Calculated properties

compound; theory; result
polycrystal of Al + 0.3% Ca with 50 nm grains separated by Σ5(310) boundaries; PBE with saddles; "host-metal activation energy in the covered boundary 1.06 eV; solute concentration in the grain interior 0.045 at%; energy of segregation -1.43 eV; log₁₀(tf/h) 3.35"
chalcopyrite CaGeN2; HSE; calculated smallest direct band-gap energy Eg,dir 4.03 eV